r2SCAN, harmonic predicts that LiCa3Si2N5 (space group C2/c) has a r2SCAN wavenumber of the lowest Γ-point optical phonon (negative when imaginary) of 8 1/cm, a highest optical phonon frequency at the Gamma point calculated with r2SCAN without LO/TO splitting of 989 1/cm, a DFT (r2SCAN) frequency of the lowest-lying period-doubling lattice mode (imaginary taken as negative) of -25 1/cm, a frequency of the leading phonon instability in r²SCAN (negative, 0 if no mode is unstable) of -25 1/cm and a highest phonon frequency calculated with r2SCAN of 1003 1/cm.
r2SCAN, harmonic gives AgGaTeSe (space group I2_12_12_1) (element: Ag) a r2SCAN wavenumber of the lowest Γ-point optical phonon (negative when imaginary) of 23 1/cm, a highest optical phonon frequency at the Gamma point calculated with r2SCAN without LO/TO splitting of 225 1/cm, a DFT (r2SCAN) frequency of the lowest-lying period-doubling lattice mode (imaginary taken as negative) of 22 1/cm, a highest phonon frequency calculated with r2SCAN of 243 1/cm, a mean vibrational frequency from the r²SCAN functional of 124 1/cm and an ω_upper/ω_lower of the lowest phonon gap (r2SCAN, 1 if none) of 1.19.